Computed values

A surface Si atom (bonded to Cl and 2 Si, and to O of the adsorbate; 1.8 Å below the adsorbate-free surface's top heavy atom) beside reacted H2O2 (split into H2O (with no bond to the surface) and O (on Si)) on Si(111), with one Cl on each top Si atom (coverage 0.87 per nm²) was studied in r2SCAN ΔSCF on r2SCAN+rVV10 geometries (remark: other products may be lower), where its core-level Si 2p3/2 binding energy (from the vacuum level of the adsorbate-free surface, calibrated to one measured line) equals 106.48 eV, its core-level Si 2p3/2 binding-energy shift (relative to the substrate's own line) equals 1.41 eV, its initial-state part of the Si 2p3/2 shift (relative to the substrate's own line) equals 0.78 eV and its final-state (screening) part of the Si 2p3/2 shift (relative to the substrate's own line) equals 0.63 eV.